Simulation summary

cyclo[C(CHC)CHCHCHCHCH]* + O* → cyclo[C(CC)CHCHCHCHCH]* + OH* on Ru(10-15) by RPBE//rev-vdW-DF2 (remark: not checked against measurements) => ΔE_rxn (species adsorbed separately) 0.51 eV
zinc-blende AlN doped with 12.5% Zn on the cation sublattice and compensated by 4.17% vacancies on the N sublattice, fully relaxed Al42Zn6N46 supercell, one special quasi-random structure by HSE06 on r2SCAN+rVV10 geometries (remark: not checked against measurements) => energy above the wurtzite phase 77.0 meV per formula unit